cubic PdCo<sub>5</sub>S<sub>8</sub> [F-43m]; r²SCAN; wavelength of the reflectance dip 390 nm; reflectivity at the bottom of the spectral dip 38 %
rhombohedral Ir<sub>4</sub>Ni [R-3m]; r²SCAN; L* (CIELAB colour) 89; CIELAB a* 1; CIELAB yellow-blue coordinate b* 1; C* value in CIELAB color space 2
NiCoS4 [P2/m]; r²SCAN+rVV10; real permittivity ε′ at 633 nm 2.6; optical dielectric constant (imaginary part, 633 nm) 21
Ba3Zn4Si2 [C2/m]; r²SCAN (remark: metallic, and in good metals electrons carry most of the heat); ratio of bulk to shear moduli (K/G) 1.68; compressional wave velocity 3.88 km s⁻¹; transverse sound velocity 2.24 km s⁻¹; average sound velocity 2.49 km s⁻¹; Debye temperature 246 K; κ<sub>L</sub>,min 0.51 W/mK
jacobsite (Fe<sub>2</sub>MnO<sub>4</sub>); r²SCAN+U; Mn magnetic moment -3.93 μB; Fe magnetic moment 3.99 μB; O magnetic moment 0.26 μB [experiment: ordered moment = 4.6 μB (spinel, powder, for Mn, 4.2 K, mean over tetrahedral A site, about 81% Mn, rest Fe, neutron diffraction), ordered moment = 3.78 μB (spinel, for Fe, 300 K, octahedral B site, neutron diffraction)]
Ti4Ir2In5 [P2/m]; r²SCAN (remark: metallic, and in good metals electrons carry most of the heat); ratio of bulk to shear moduli (K/G) 1.80; compressional wave velocity 4.64 km s⁻¹; transverse sound velocity 2.62 km s⁻¹; average sound velocity 2.92 km s⁻¹; Debye temperature 326 K; κ<sub>L</sub>,min 0.78 W/mK
tetragonal Ga<sub>4</sub>YCa [I-4m2]; r²SCAN; resistivity × MFP, worst axis 20.7 ×10⁻¹⁶ Ω m²
orthorhombic Al<sub>5</sub>Pt<sub>2</sub>Ca [Immm]; r²SCAN; hyperbolic bandwidth 0.00 eV; mean imaginary part of the interband dielectric function from 800 to 2500 nm 34
cubic Pa<sub>6</sub>CoCl<sub>15</sub> [Im-3m]; r²SCAN+U+rVV10; E<sub>hull</sub> 120 meV/atom; ρ 5.04 g cm⁻³; formation energy with SOC -1.791 eV per atom
LiYbAs [Pnma]; r²SCAN; L* (CIELAB colour) 59; CIELAB a* 1; CIELAB yellow-blue coordinate b* -9; C* value in CIELAB color space 9
tetragonal InLa<sub>2</sub>Ge<sub>2</sub> [P4/mbm]; r²SCAN; formation energy -0.9 eV per atom
monoclinic C<sub>18</sub>H<sub>12</sub>F<sub>4</sub>N<sub>2</sub>S<sub>2</sub> [P2<sub>1</sub>/c]; r²SCAN+rVV10; 2p orbital population per C atom (occupied states) 2.7; occupied C 2p band centre relative to the VBM -5.09 eV; 1s orbital population per H atom (occupied states) 0.7; occupied H 1s band centre relative to the VBM -5.87 eV; 2p orbital population per N atom (occupied states) 3.5; occupied N 2p band centre relative to the VBM -2.97 eV